Simulation summary

Calculations on CoK2Pd2S4 (110) (Fmmm, No. 69) (10.5 Å slab) with HSE06 yield a conduction band minimum below the vacuum level of 3.7 eV. Calculations on FIRb (101) (I4/mmm, No. 139) (8.1 Å slab) with r2SCAN+SOC yield a conduction band minimum below the vacuum level of 2.6 eV. With HSE06, we obtain for ordered Cd0.5Hg0.5Te (001) (Pnma, No. 62) (6.0 Å slab) a conduction band minimum below the vacuum level of 3.8 eV. With PBEsol, we obtain for BrCl2RbSr (101) (P4/mbm, No. 127) (7.0 Å slab) (remark: doubtful: the cells may differ in a second way, such as a distortion that only some of them made, so their differences needn't come from the stated change) a conduction band minimum below the vacuum level of 1.6 eV. With LDA, we obtain for H6KRhSr (110) (F-43m, No. 216) (8.1 Å slab) a conduction band minimum below the vacuum level of 2.2 eV. Calculations on the (100) surface of Cs2GeI4 (I4/mmm) (8.7 Å film) with PBEsol yield a conduction band minimum below the vacuum level of 3.7 eV. With r2SCAN, we obtain for M-terbium tantalate (010) (10.9 Å slab) (remark: doubtful: the cell isn't fully relaxed) a conduction band minimum below the vacuum level of 4.9 eV. Calculations on neutral V_Se (site 1 of 4) in a sheet of ordered Sn0.75Ge0.25SSe (36-atom supercell) with HISS yield a conduction band minimum below the vacuum level of 5.0 eV. With LDA, we obtain for Ga6P5Sb (010) (Cm, No. 8) (11.7 Å slab) a conduction band minimum below the vacuum level of 4.5 eV. With BEEF-vdW, we obtain for F2O3Sr2Ti (100) (P4/nmm, No. 129) (7.5 Å slab) a conduction band minimum below the vacuum level of 2.6 eV. Calculations on AgLa2OP2 (110) (C2/m, No. 12) (12.1 Å slab) with r2SCAN yield a conduction band minimum below the vacuum level of 2.3 eV. Calculations on the (11-20) surface of RbNaPb2As2 (P3m1) (10.7 Å film) with AM05 yield a conduction band minimum below the vacuum level of 2.7 eV. With HSE06, we obtain for the (100) surface of Al5P2Sb3 (I-4m2) (6.2 Å film) a conduction band minimum below the vacuum level of 4.9 eV. With r2SCAN+D3(BJ), we obtain for a nanosheet of ClHgTe (P-1, No. 2) (4 ML) a conduction band minimum below the vacuum level of 4.5 eV. With PBEsol, we obtain for InS2Sc (11-20) (P63/mmc, No. 194) (3.7 Å slab) a conduction band minimum below the vacuum level of 3.5 eV. Calculations on AsMnO8Y2 (100) (I-4m2, No. 119) (3.5 Å slab) with optPBE-vdW yield a conduction band minimum below the vacuum level of 4.7 eV.